Computed values

Sn5S2Te3 (space group R-3m), on the lattice of Pb5S2Te3 by r2SCAN → nearest-neighbor distance averaged over all atoms 3.114 angstrom, mean bond length between the Sn site and its 6 nearest neighbours 3.157 angstrom
Mn2AlGa (space group P4/mmm), on the lattice of Mn2CuGa by PBEsol → nearest-neighbor distance averaged over all atoms 2.584 angstrom, mean bond length between the Al site and its 12 nearest neighbours 2.598 angstrom
VRh (space group Pmma), cell parameters taken from NbRh by r2SCAN → nearest-neighbor distance averaged over all atoms 2.765 angstrom, mean bond length between the V site and its 12 nearest neighbours 2.816 angstrom
NbB2F8 (space group C2/m), cell parameters taken from VB2F8 by r2SCAN+D3(BJ) → nearest-neighbor distance averaged over all atoms 1.463 angstrom, mean bond length between the Nb site and its 6 nearest neighbours 2.205 angstrom
C5FeO5 (space group C2/c), +2% biaxial strain in (001), no Poisson relaxation by HSE06+D3 → nearest-neighbor distance averaged over all atoms 1.203 angstrom, shortest Fe nearest-neighbour distance 1.785 angstrom, longest Fe–neighbour distance in the first coordination sphere 1.800 angstrom
Nb2V3Fe (space group R-3m), +1.6% biaxial strain in (0001), no Poisson relaxation by r2SCAN → nearest-neighbor distance averaged over all atoms 2.607 angstrom, shortest V nearest-neighbour distance 2.472 angstrom, longest V–neighbour distance in the first coordination sphere 2.554 angstrom
Hf5Sb4 (space group I4/m), cell parameters taken from Hf5Bi4 by r2SCAN → nearest-neighbor distance averaged over all atoms 2.932 angstrom, mean bond length between the Sb site and its 6 nearest neighbours 2.953 angstrom
BaZrO3 (space group I4/mcm), +2.25% shear strain between [100] and [001] by PBEsol → nearest-neighbor distance averaged over all atoms 2.236 angstrom, shortest Ba nearest-neighbour distance 2.796 angstrom, longest Ba–neighbour distance in the first coordination sphere 3.167 angstrom